First-principles data

As6 Co3 Fe2 Na1 Ti3 W2 (space group P3m1) by DFT (r2SCAN) => K_0 115 GPa
Ge1 Hf1 Te1 (space group P4/nmm) by DFT (r2SCAN) => shear modulus 33 GPa, modulus of elasticity 79 GPa
zirconium niobium nitride (ZrNb₁₂N) (space group I4/mmm), (112) surface by DFT (r2SCAN) => work function φ 4.23 eV
GaCr(BO3)2 (space group R-3), (10-14) surface by DFT (r2SCAN) => IP 6.78 eV
aluminum niobium oxide (Al₅Nb₃O₁₂) (space group Cmcm) by r2SCAN+rVV10 => calculated density 5.04 g/cm3, formation energy with respect to competing phases 99 meV/atom, E_coh 6.65 eV atom⁻¹
vanadium iridium germanide (VIrGe) (space group F4̄3m) by hybrid DFT (HSE06) => atomic volume 16.1 Å³ per atom
GeOS (space group I212121), (121) surface by DFT (r2SCAN) (remark: perhaps lowered by a distortion) => surface energy σ 0.64 J/m2
ordered InAs₀.₂₅P₀.₇₅ (space group Amm2) by MPB, on r2SCAN+rVV10 with the gap of HSE06 => min. wavelength for anomalous dispersion (negative β_2) in a waveguide 1306 nm
CaZn2TiTaN5 (space group Cc) by hybrid DFT (HSE06) => formation enthalpy -0.90 eV atom⁻¹
KTlAl2O4 (space group Pbca), temperature: 300 by DFT (r2SCAN) => four-phonon scattering rate of heat-carrying phonons normalized to their total rate at 300 K (Boltzmann equation, r2SCAN functional) 19.5 %, mean free path above which phonons carry half of the heat at 300 K (Boltzmann transport, r²SCAN) 1.1 nm
GaAlGeSiAs2 (space group P3m1) by an optimally tuned hybrid with spin-orbit coupling => calculated energy band gap 1.16 eV
K2HgTiO4 (space group Pnma), temperature: 300 by r2SCAN+rVV10 => lattice thermal conductivity along the most conductive direction at 300 K (BTE, r2SCAN) 2.36 W m⁻¹ K⁻¹, mean κ_lat at 300 K with no phonon–isotope scattering (r2SCAN phonon BTE) 1.57 W m⁻¹ K⁻¹, four-phonon scattering rate of heat-carrying phonons normalized to their total rate at 300 K (Boltzmann equation, r2SCAN functional) 10.0 %, mean free path above which phonons carry half of the heat at 300 K (Boltzmann transport, r²SCAN) 4.7 nm, κ_L along a at 300 K (BTE, r2SCAN) 1.59 W m⁻¹ K⁻¹, r2SCAN lattice thermal conductivity κ_L in the b direction at 300 K from the phonon Boltzmann equation 2.36 W m⁻¹ K⁻¹
barium bismuth aluminum selenide (Ba₂BiAlSe₅) (space group Pnma) by DFT (r2SCAN) => magnetic moment 0.00 Bohr magnetons per atom
B2 ScRu (space group Pm3̄m) by DFT (r2SCAN) => calculated density 7.43 g/cm3, formation energy with respect to competing phases -39 meV/atom, DOS at E_F 0.73 per eV per atom [expt.: density = 7.4 g/cm³ (B2)]
niobium technetium nickel boride (Nb₅TcNi₂B₆) (space group Cm) by DFT (r2SCAN) => K_0 277 GPa
C3 F2 Hf4 (space group P3̄m1) by r2SCAN+D4, with independent particles => thin-film extinction coefficient (k) at λ = 248 nm 1.36, Re(ñ) of the film at 248 nm 2.35